Formula & Symmetry & Case & Theory & Remark & Result \\
\hline
reaction AlH2(acac)* → AlH(acac)* + H* on Co(0001) & - & acac: acetylacetonate & optB88-vdW//rev-vdW-DF2 & this method puts whole depositions too far uphill & reaction energy for separately adsorbed reactants and products -0.92 eV \\
initially adsorbate-free Cu(110) slab with Cl added at an areal density of 11.2 nm⁻² & - & recoil ejection of Cl from the surface, outermost Cl atom with 2 Cl-Cu bonds to the surface, recoil along the outward surface normal, 0.72 nm² cell, 0 K & PBEsol on r²SCAN geometries & the same calculation in r2SCAN missed its lab check on differences between elements' cohesive energies & ΔE for removal of neutral Cl to infinity (all atoms frozen) 3.77 eV \\
isolated Si adatom on a 1T-SnS2 monolayer & - & - & HSE06//r²SCAN+rVV10 & the same calculation in r2SCAN+rVV10 missed its lab check on barriers; may depend on the cell and k-mesh & ΔE_hop, easy direction 0.345 eV \\
amorphous GaZnO_x (Ga/Zn = 1/1) & - & O atom (neighbours Ga at 1.83 Å (which has 4 O), Zn at 1.89 Å (4 O), Zn at 1.90 Å (4 O)), melt-quench model no. 3, without defects & r2SCAN meta-GGA & not checked against measurements; a learned potential made the glass & ΔEB(O 1s, initial state) with respect to the pristine-film O average -0.21 eV \\
reaction H2* + O* → OH* + H* on Si-terminated Mo3Si(110) precovered with 14.8 Si per nm² & - & cell cross-section 1.35 nm^2 & RPBE//rev-vdW-DF2 & not checked against measurements; the surface itself rearranges; the layer has a lower arrangement that the search missed & reaction energy for separately adsorbed reactants and products 0.24 eV \\
monoclinic HfO2 & P21/c & Al on Hf's site next to a vacancy of O, on the O site with 4 Hf neighbours at a mean 2.20 Å, net spin 1 μB at charge 0 and 0 μB at charge -1, in a metastable form at charge 0 & r2SCAN meta-GGA & such energies were too low in their lab check & vertical emission energy for radiative capture of an electron by the defect in charge state 0 0.26 eV; vertical optical transition energy for electron ionization at q = -1 2.14 eV \\
5-atom niobium cluster on the bare (110) surface of rutile TiO2 & - & lowest-lying isomer found, unreacted with the support & rev-vdW-DF2 & the same calculation in r2SCAN+rVV10 missed its lab check; rests on an intact structure that is metastable against reacting with the surface; the program warned about an electronic state; depends on the slab's thickness & average binding energy per atom of the supported cluster, free-atom reference (positive = bound) 6.12 eV \\
α-cristobalite SiO2(101) with 4.9 single silanols per nm² & - & reaction O-H* + Si3H8 → O-SiH2(SiH3)* + SiH4 (first ligand exchange), 1.63 nm² cell & r²SCAN+rVV10 & - & Hirshfeld partial charge of the reacting H at the TS 0.12 e; E_HOMO − E_vac of the slab after the reaction step with any gaseous product removed -7.25 eV; lowest unoccupied energy level of the product slab with respect to vacuum, without any gaseous by-product -1.52 eV; difference in surface-normal dipole per cell, reacted surface without any gaseous product minus the step's starting surface (positive towards the vacuum) 0.20 e Å \\
gas-phase ligand exchange MoOCl4 + Al(N(CH3)2)3 → MoO(N(CH3)2)Cl3 + Al(N(CH3)2)2Cl & - & - & PW6B95-D3(BJ)//ωB97X-D3(BJ) & not checked against measurements & molar reaction enthalpy ΔrH at T = 298 K -121.0 kJ mol⁻¹ \\
hexagonal lanthanum oxide & - & Zr–N defect pair (Zr_{La}–N_{O}), charge +1, spin 1/2, on the O site with 6 La at a mean 2.73 Å, about C1 symmetry, nucleus: N with 1 Zr at 2.34 Å, 5 La at 2.64 to 3.26 Å and 1 O at 2.65 Å, part of the defect and with the most spin & PBEsol on HSE06 geometries & this charge is never the stable one & a_iso(¹⁴N) 15.8 MHz; nitrogen-14 anisotropic hyperfine parameter (A∥ − a)/2 31.9 MHz; ¹⁴N NQCC 5.10 MHz; net unpaired spin inside the atomic Voronoi polyhedron 0.775 electrons \\
zinc-blende GaAs & F-43m & interstitial Ir, charge +2, spin 1/2, about Cs symmetry, nucleus: Ga with 4 As at 2.46 to 2.47 Å, 4.14 Å from the atom with the most spin & PBEsol on HSE06 geometries & rough, as it's sensitive to the k-mesh; the isotropic part lacks core polarization & isotropic hyperfine parameter a(⁶⁹Ga) 103 MHz; axial hyperfine coupling constant b of ⁶⁹Ga (with A∥ = a + 2b) 5.50 MHz \\
aqueous cleavage of the Si-O bond of Si(OH)3-OGe(OH)3 (a cluster model of SiGe's oxide) by HF with H3PO4 & - & 1 M pre-complexed etchant, +3 explicit H2O, associative route & r²SCAN-D4/SMD//B3LYP-D4 & this method missed its lab check & G(reactant complex) − G(separated reactants) at 25 °C 6.3 kJ mol⁻¹; first transition-state free energy with respect to infinitely separated reactants (silicon–fluorine bond formation and hydrogen transfer, 25 °C) 41.8 kJ mol⁻¹; relative free energy ΔG of the adduct IM1 at 25 °C (separated reactants taken as zero) 20.0 kJ mol⁻¹; ΔG(separated reactants → TS2) at 25 °C (H transfer) 18.6 kJ mol⁻¹; ΔG(IM2) relative to isolated reactants (adduct, T = 25 °C) 9.4 kJ mol⁻¹; ΔG‡ for Si-O bond cleavage via TS3 measured from the separated reactants at 25 °C 17.6 kJ mol⁻¹ \\
ruthenium (Ru) & Fm-3m & [211] tensile deformation with full transverse and shear relaxation & RPBE & past the first instability in r2SCAN & true stress in tension at 21.2% strain 41.5 GPa; true stress in tension at 22.5% strain 39.7 GPa \\
α-Al2O3 & R-3c & C on Al's site next to Ge on Al's site, in its lowest form at each charge & r2SCAN meta-GGA & not checked against measurements & P_min (q = 0), lowest principal value of the elastic dipole tensor Pij (P > 0 for expansion) 0.4 eV; P2 (q = 0), elastic dipole tensor eigenvalue with P1 ≤ P2 ≤ P3 (positive for expansion) 0.4 eV; largest principal value of the elastic dipole tensor in charge state 0 (positive for lattice expansion) 6.0 eV \\
Si0.5Ge0.5(100)-(2×1), with one F on each dimer atom & - & etch step (*Ge)(*Si)(*SiF)GeF + HF(g) → (*Ge)(*SiF)GeF2 + *SiH (HF breaking the Ge-Si back bond), at the Ge that starts bonded to F at 1.75, Si at 2.40, Si at 2.47 and Ge at 2.44 Å, whose 2.40 Å bond breaks, 1.22 nm² cell & r²SCAN+rVV10 & one random arrangement of the alloy & zero-point vibrational energy (ZPVE) correction to the barrier height from the adsorbed state -0.13 eV; zero-point energy correction to the TS energy with respect to the isolated reactants -0.06 eV; change in zero-point energy upon adsorption, before reaction 0.07 eV; ΔZPE of reaction, from isolated reactants to product 0.01 eV \\
Al-Sb bond oxidation in an aqueous medium with H2O2 as the oxidizing agent (AlSb represented by an AlCl2(H2O)-SbH2 cluster) & - & 3 additional explicit water molecules, 1 M etchant, stepwise oxidation & LC-ωPBE-D3(BJ)/SMD//B3LYP-D4 & this method missed its lab check; includes the metal's uptake of water; the metal may hold too few waters & G(reactant complex) − G(separated reactants) at 25 °C -0.2 kJ mol⁻¹; Gibbs energy of activation Δ‡G for TS1 measured from the isolated reactants (formation of the Al-O bond, 25 °C) 18.2 kJ mol⁻¹; Gibbs free energy of the intermediate (bond intact, new non-water ligand on the metal) relative to the separated reactants at 25 °C 14.7 kJ mol⁻¹; TS2 free energy at 25 °C referenced to infinitely separated reactants (Sb-O bond making, Al-Sb and O-O bond breaking, H transfer) 58.1 kJ mol⁻¹; Gibbs free energy of the product complex relative to the separated reactants at 25 °C -434.0 kJ mol⁻¹ \\
dissociation of adsorbed Al(N(CH3)2)Cl into adsorbed Al(N(CH3)2) and adsorbed Cl on the Al-terminated Ni2Al3(10-11) surface & - & - & RPBE//rev-vdW-DF2 & - & intrinsic activation energy of the surface step, from the adsorbed reactant 0.61 eV \\
pristine Al(111) slab & - & band of the antisymmetric Mo-C stretch of C bonded to Mo and O (3 modes per cell) at the reacting site after the step Mo(CO)6 → Mo(CO)5* + CO*, supercell cross-section 1.1 nm² & DFT (PBEsol) & not checked against measurements; the product may have lower forms & surface-normal component of the infrared intensity per cell 0.1 km/mol \\
pristine Rh(111) slab & - & loss peak (mostly the Rh-H stretch of RhH bonded to 9 Rh and Si) in the infrared difference spectrum (after less before, reacting groups only, field normal to the surface, 20 cm-1 line width) of the step SiH2Cl* → SiH2* + Cl* (earlier: SiH2Cl2 dissociates at its bond to Cl), supercell cross-section 1.0 nm² & r²SCAN+rVV10 & such values missed their lab check in r2SCAN+rVV10; the product may have lower forms & harmonic wavenumber 1952 cm^-1 \\
amorphous InGaZnO4 & - & O atom (bonded to 2 In, 1 Ga and 1 Zn; 2.98 Å from the defect) at an O vacancy holding two H (charge 0; as one H on metal and a hydroxyl; the missing O was bonded to 3 In; nearest metals In at 2.0 Å, In at 2.2 Å, In at 2.3 Å, Zn at 3.0 Å and In at 3.2 Å) & r2SCAN meta-GGA & not checked against measurements; a learned potential made the glass; includes a lasting rearrangement of the glass; with the core hole its sign may differ & ΔEB(O 1s, initial state) with respect to the pristine-film O average 0.12 eV; O 1s binding energy shift without final-state effects, relative to the same atom in the absence of the defect 0.44 eV \\
rupture of the Si–N linkage upon HF2⁻ attack on SiF3–N(SiH3)2 (a molecular model of silicon nitride) in aqueous media & - & plus 4 explicit H2O, etchant conc. 1 M, proceeding associatively & PBE0-D3(BJ)/SMD//B3LYP-D4 & this method missed its lab check; ωB97M-V's Si-N barriers are far below those from measured etch rates & largest free energy barrier at 25 °C measured from the reactants or any preceding minimum 34.9 kJ mol⁻¹; decadic logarithm of the Eyring–Polanyi rate per bond in s⁻¹ at 25 °C with etchant at 1 mol dm⁻³ 6.7 \\
I transfer from adsorbed SiH2I2 to the Mo/Si-terminated tetragonal MoSi2(110) surface to give SiH2I* and I* & - & - & optB88-vdW//rev-vdW-DF2 & not checked against measurements & reaction energy for separately adsorbed reactants and products -0.14 eV \\
amorphous InZnO_x (In/Zn = 5/1) & - & 102 O atoms, melt-quench model no. 4, without defects & r2SCAN meta-GGA & not checked against measurements; a learned potential made the glass & initial-state O 1s core-electron binding energy (CEBE) relative to the mean of all O atoms, averaged across the 8 with bonds to 2 In and 1 Zn -0.23 eV; initial-state O 1s core-electron binding energy (CEBE) relative to the mean of all O atoms, averaged across the 9 with bonds to 2 In and 2 Zn -0.14 eV; initial-state O 1s core-level shift (CLS) from the mean binding energy of all O sites, averaged over the 18 with 3 In nearest neighbours -0.20 eV; initial-state O 1s core-electron binding energy (CEBE) relative to the mean of all O atoms, averaged across the 25 with bonds to 3 In and 1 Zn 0.06 eV; initial-state O 1s core-level shift (CLS) from the mean binding energy of all O sites, averaged over the 40 with 4 In nearest neighbours 0.12 eV \\
P3̅m1 HfS2 with N at 3.1×10²⁰ cm⁻³ on 1.04% of S sites & - & bulk layered material, neutral dopants in a periodic supercell, r2SCAN+rVV10 lattice constants of the pristine host & r²SCAN on r²SCAN+rVV10 geometries & not checked against measurements & difference in Fermi level depth in the valence band (with SOC minus without, undoped host, rigid bands, equal hole count) 0.001 eV \\
transition state of the gas-phase insertion Pt(MeCp)(CH3)3 + GeH2 → Pt(GeH2CH3)(MeCp)(CH3)2 & - & along the singlet reaction coordinate & ωB97X-D3(BJ) & - & breaking Pt–C bond length 2.37 Å; Mayer bond order for the Pt-C bond being cleaved 0.37; length of the developing platinum–germanium bond 2.36 Å; Mayer bond order of the developing platinum–germanium bond 0.77; length of the developing germanium–carbon bond 2.19 Å; Mayer bond order of the developing germanium–carbon bond 0.66 \\
interstitial O defect in the near-interface region of model 3 of the SiO2/Si(001) stack & - & 0.1 Å into Si, measured from interface 1, 2 Si bonds (q = 0), 2 Si bonds (q = -2) & HSE06 hybrid DFT & one site in one model; its rebonding leaves an atom further out short of a bond & integrated spin density in charge state -2 0.00 μB; O–Si bond length, the shortest bond of the O atom, in charge state -2 1.617 Å; net atomic charge on the O atom from IAO population analysis, charge state -2 -0.93 e \\
non-crystalline In–Ga–Zn oxide with [In]:[Ga]:[Zn] = 1:3:2 & - & Ga atom (bonded to 5 O at 1.89 to 1.98 Å), melt-quench model no. 6, without defects & LAK on r²SCAN geometries & such values missed their lab check; a learned potential made the glass & ⁷¹Ga quadrupolar coupling constant C_Q 14.6 MHz \\
ordered Ga0.875Al0.125As & F-43m & W atom occupying a Ga lattice site, ordered-alloy cell, site 4a, As coordination number 4, mean interatomic distance to these As atoms 2.46 Å & HSE06 hybrid DFT & - & zero-phonon line for hole capture in charge state 0 0.92 eV; Franck-Condon shift dFC for capture of a hole by a center of charge 0 0.16 eV; average phonon energy for hole capture in charge state 0 21 meV; lower limit of the Huang-Rhys parameter for hole capture at q = 0 7.6; classical barrier for nonradiative hole capture in charge state 0 0.89 eV; photoluminescence peak energy for radiative recombination of a valence-band hole with the defect in charge state 0 0.76 eV \\
gas-phase oxidative addition Ru(cod)(CO)2 + CH3CH2I → Ru(C2H5)(cod)I(CO)2 & - & cod: 1,5-cyclooctadiene & transition-state theory with Eckart tunneling on PW6B95-D3(BJ)//ωB97X-D3(BJ) & the same calculation in ωB97M-V missed its lab check on rates; may be far slower at low pressure; backside and radical paths weren't searched & base-10 logarithm of the limiting high-pressure rate constant k∞ in cm³ molecule⁻¹ s⁻¹ at 100 °C -24.6; base-10 logarithm of the limiting high-pressure rate constant k∞ in cm³ molecule⁻¹ s⁻¹ at 200 °C -22.9; base-10 logarithm of the limiting high-pressure rate constant k∞ in cm³ molecule⁻¹ s⁻¹ at 300 °C -21.7; base-10 logarithm of the limiting high-pressure rate constant k∞ in cm³ molecule⁻¹ s⁻¹ at 400 °C -20.8 \\
Y-doped cubic SrTiO3 (Pm-3m) with 3.7% of the Sr sites substituted (6.2×10²⁰ cm⁻³) & - & neutral dopants on a regular lattice, r2SCAN cell of the dopant-free crystal, SOC off & TASK on r²SCAN geometries & the same calculation in HSE06 missed its lab check; forms that distort the whole host were lower & theoretical band gap change of the undoped host at the same electron concentration in a jellium background 0.059 eV; electron optical effective mass (undoped host, same electron concentration, jellium background) 0.746 m_0; unscreened ωp of the jellium-compensated pristine host at equal electron concentration 1.07 eV \\
cubic indium oxide & - & Te atom occupying an O lattice site, total spin moment of 1 μB in the +3 charge state and 0 μB in the +2 charge state, with a metastable structure in the +2 charge state & HSE06 hybrid DFT & it has rearranged away from the named sites; one charge is never the lowest (negative U); such energies were too low in their lab check & vertical optical transition energy for electron ionization at q = +2 1.99 eV \\
zinc-blende InP & F-43m & Si on P's site, charge 0, spin 1/2, about Cs symmetry, nucleus: In with 1 Si at 2.55 Å and 3 P at 2.57 Å, 2.55 Å from the atom with the most spin & PBEsol on HSE06 geometries & sensitive to the k-mesh & net unpaired spin inside the atomic Voronoi polyhedron 0.001 electrons \\